DFT results

* Ta2CN (space group Cmc2_1, no. 36), neutral Ta monovacancy, 32-atom cell, from the pure elements: HSE (remark: doubtful: it includes the strain energy of another functional's geometry) formation energy 4.29 eV
* ZrYPSe (space group R3m, no. 160), neutral Y monovacancy, 28-atom cell, from the pure elements: GGA-PBEsol formation energy 3.24 eV
* Al3Co3Si (space group R-3m, no. 166), neutral interstitial Si, 28-atom cell, from the pure elements: GGA-PBEsol formation energy -0.67 eV
* GaIn2P2As (space group Pm, no. 6), neutral In monovacancy (site 1 of 4), 24-atom cell, from the pure elements: BEEF-vdW (remark: doubtful: it includes the strain energy of another functional's geometry) formation energy 3.43 eV
* CuMo4Nb5 (space group P4/mmm, no. 123), neutral Cu-on-Mo antisite defect (8-fold site), 40-atom cell, from the pure elements: r²SCAN formation energy 0.86 eV
* Ga2InPAs2 (space group Cm, no. 8), neutral P-on-As antisite defect (next to 3 Ga and 1 In), 36-atom cell, from the pure elements: HSE (remark: doubtful: it includes the strain energy of another functional's geometry) formation energy -0.02 eV
* Al2Sc3YN6 (space group C2/m, no. 12), neutral N monovacancy (next to 1 Al, 3 Sc and 2 Y), 36-atom cell, from the pure elements: MACE-MPA-0 (machine-learned potential) formation energy 3.03 eV
* ZrTi7C4 (space group Pm), neutral C vacancy (site 2 of 3), 36-atom cell, from the pure elements: PET-MAD-S 1.6 (machine-learned potential) formation energy 3.09 eV
* Sc3Ge4 (space group Cmcm, no. 63), neutral Sc monovacancy (7-fold site), 42-atom cell, Sc-rich: HSE (remark: doubtful: it includes the strain energy of another functional's geometry) formation energy 3.59 eV
* ZnCu2GeS2Se2 (space group Fmm2, no. 42), neutral S monovacancy, 32-atom cell, from the pure elements: GGA-PBEsol formation energy 2.33 eV
* VTa5C3 (space group P3m1, no. 156), neutral vanadium-on-Ta antisite defect (site 3 of 5), 36-atom cell, from the pure elements: PET-MAD-S 1.6 (machine-learned potential) formation energy 0.42 eV
* CrZnPO5 (space group P-1, no. 2), neutral interstitial Li atom, 32-atom cell, from the pure elements: r²SCAN+rVV10 (remark: doubtful: it includes the strain energy of another functional's geometry) formation energy -1.11 eV
* Sn2Al3CoSc3 (space group P31m, no. 157), neutral Sn-on-Sc antisite defect, 27-atom cell, from the pure elements: GGA-PBEsol formation energy 2.37 eV
* BeCs4P2 (space group R-3m, no. 166), neutral Be monovacancy, 28-atom cell, from the pure elements: LAK (remark: doubtful: it includes the strain energy of another functional's geometry) formation energy 1.62 eV
* NiCo14Ir (space group P4/mmm, no. 123), neutral Ir-on-Co antisite defect (site 2 of 5), 32-atom cell, from the pure elements: r²SCAN formation energy 0.18 eV
* MoWSe2Te2 (space group Pmm2, no. 25), neutral Se-on-Te antisite defect (next to 3 W), 24-atom cell, from the pure elements: HSE (remark: doubtful: it includes the strain energy of another functional's geometry) formation energy -0.70 eV
* RbTlBr3 (space group R-3), neutral Tl vacancy (site 2 of 2), 40-atom cell, from the pure elements: WC (remark: doubtful: it includes the strain energy of another functional's geometry) formation energy 1.91 eV
* Sn2Pt9Hf (space group P4/mmm, no. 123), neutral Pt monovacancy (site 2 of 4), 24-atom cell, from the pure elements: HSE (remark: doubtful: it includes the strain energy of another functional's geometry) formation energy 0.94 eV
* Al7As2Sb5 (space group Cm, no. 8), neutral Al monovacancy (site 7 of 7), 42-atom cell, from the pure elements: AM05 (remark: doubtful: it includes the strain energy of another functional's geometry) formation energy 2.29 eV
* Y8Ge5Te (space group I-4, no. 82), neutral Y-on-Ge antisite defect (site 1 of 2), 28-atom cell, from the pure elements: r²SCAN+SOC (remark: doubtful: it includes the strain energy of another functional's geometry) formation energy 4.89 eV
* PtHf3Se8 (space group P-3m1, no. 164), neutral Pt monovacancy, 48-atom cell, from the pure elements: HSE06+D3(BJ) (remark: doubtful: it includes the strain energy of another functional's geometry) formation energy 4.82 eV
* MoTiSiC3 (space group P3m1, no. 156), neutral C-on-Mo antisite defect (site 1 of 2), 48-atom cell, from the pure elements: PET-OMat-S (machine-learned potential) formation energy 1.89 eV
* Ru5Pt3 (space group Cmm2), neutral Ru vacancy (next to 5 Pt and 7 Ru), 32-atom cell, Ru-rich: r²SCAN+D3(BJ)-ATM formation energy 1.13 eV
* In3Pt12Rh (space group P4/mmm, no. 123), neutral Rh-on-In antisite defect (site 2 of 2), 32-atom cell, from the pure elements: r²SCAN formation energy 1.67 eV
* K2NaInP2 (space group C2/c), neutral K vacancy, 24-atom cell, from the pure elements: AM05 (remark: doubtful: it includes the strain energy of another functional's geometry) formation energy 1.83 eV
* B4PAsSb2 (space group I-42m, no. 121), neutral B monovacancy, 32-atom cell, from the pure elements: HSE (remark: doubtful: it includes the strain energy of another functional's geometry) formation energy 1.78 eV
* Cd2Hg3Te5 (space group Cm), neutral Cd-on-Hg antisite (site 2 of 2), 30-atom cell, from the pure elements: r²SCAN+rVV10 formation energy -0.72 eV
* Cd4SSe3 (space group Pm, no. 6), neutral interstitial Cd, 32-atom cell, from the pure elements: SevenNet-0 (machine-learned potential) formation energy 1.09 eV
* AlPt4Sr2Ge3 (space group P-4m2, no. 115), neutral Pt monovacancy (site 1 of 3), 30-atom cell, from the pure elements: HSE (remark: doubtful: it includes the strain energy of another functional's geometry) formation energy 1.47 eV
* AlGa2In4As7 (space group R3m, no. 160), neutral Al-on-Ga antisite defect (site 1 of 2), 56-atom cell, from the pure elements: PET-MAD-S 1.6 (machine-learned potential) formation energy -0.35 eV
* MgLa2CBi (space group P4/mmm, no. 123), neutral interstitial B atom, 40-atom cell, from the pure elements: HSE (remark: doubtful: it includes the strain energy of another functional's geometry) formation energy 2.27 eV
* Y2PTe (space group R-3m, no. 166), neutral interstitial Y, 28-atom cell, from the pure elements: PET-MAD-S 1.6 (machine-learned potential) formation energy 4.51 eV